Simulation summary

* HCl/α-MoO3(010) adsorption system (5.4 molecules nm⁻², initially clean surface), 1.29 nm² surface cell: r2SCAN+rVV10 (remark: a rebuilt layer, which a real surface needn't reach; from a provisional projection; the slab may be too thin) mean ICOHP in the starting surface of the oxygen–molybdenum back bonds that remain intact, surface O subsequently bonded to 1 added H -5.21 eV, average O-Mo back-bond ICOHP after surface modification (unbroken bonds, surface O with 1 added H) -5.00 eV